* Al3GaP4 on GaP at +2.5% strain, anion first: VASP (LAK) (remark: positive if it keeps its carrier in the second material) valence band offset (VBO) 0.479 eV, conduction-band offset ΔEc -0.159 eV
* In4PAs3/AlIn3As4 (cation first, ε = +0.5% in AlIn3As4): our DFT code (LDA) (remark: positive if it keeps its carrier in the second material) valence band offset (VBO) -0.0928 eV, conduction-band offset ΔEc -0.198 eV